First-principles data

wurtzite AlN (P63mc), Ga on Al's site next to interstitial H, charge +1, Cs symmetry, atom: the defect's H, with 1 N as neighbours by r²SCAN (remark: the structure may be metastable in r2SCAN) → H···N distance to the nearest acceptor that the N–H bond points toward 2.51 angstrom, donor–acceptor distance d(N···N) for the closest acceptor faced by N–H 3.32 angstrom, angle at H between the donor N and the nearest acceptor (N) that the N-H group faces 137 °
h-boron nitride, vacancy-hydrogen pair (V_B–H_i), at the measured lattice, charge -1, C2v symmetry, atom: the defect's H, with 1 N as neighbours by r²SCAN → H···N distance to the nearest acceptor that the N–H bond points toward 1.86 angstrom, donor–acceptor distance d(N···N) for the closest acceptor faced by N–H 2.69 angstrom, angle at H between the donor N and the nearest acceptor (N) that the N-H group faces 136 °
wurtzite gallium(III) nitride (P63mc, hexagonal), beryllium-hydrogen pair (Be_Ga–H_i), charge 0, C3v symmetry, atom: the defect's H, with 1 N as neighbours by r²SCAN → H···N distance to the nearest acceptor that the N–H bond points toward 2.49 angstrom, donor–acceptor distance d(N···N) for the closest acceptor faced by N–H 3.31 angstrom, angle at H between the donor N and the nearest acceptor (N) that the N-H group faces 137 °